Calculations on C12H4F4Cl2Se2 (P-1) (uniaxial strain ε = -0.5% along [010]) with HSE06+D3 yield a longest distance from C to its first shell of neighbours of 1.393 Å and a mean transverse strain of 0.101 %. With r2SCAN+D3(BJ), we obtain for C2H2N6O4 (P21/c) (at 3 GPa) a longest distance from C to its first shell of neighbours of 1.434 Å and a change in volume of -11.82 %. With HSE06+D3, we obtain for C4H5N3O2 (P1) (uniaxial strain ε = -2% along [010]) a longest distance from C to its first shell of neighbours of 1.411 Å and a mean transverse strain of 0.310 %. With DFT-r2SCAN, we obtain for cobalt carbide (Co2C) (Pnnm) (uniaxial strain ε = +0.8% along [001]) a longest distance from C to its first shell of neighbours of 1.893 Å and a mean transverse strain of -0.258 %. Calculations on C12H16Cl4N2O6Pt (P-1) (at 4 GPa) with r2SCAN+D3(BJ) yield a longest distance from C to its first shell of neighbours of 1.477 Å and a change in volume of -14.81 %. Calculations on monoclinic benzene (C6H6) (P21/c) (at 1 GPa) with HSE06+D3 yield a longest distance from C to its first shell of neighbours of 1.083 Å. With r2SCAN+D3(BJ), we obtain for C28H30O2S2 (P-1) a longest distance from C to its first shell of neighbours of 1.507 Å. Calculations on C4Ge2Si3Sn3 (Cm) (+1.6% isotropic strain within the (001) plane) with DFT-r2SCAN yield a longest distance from C to its first shell of neighbours of 2.400 Å and a strain normal to the (001) plane of -0.579 %.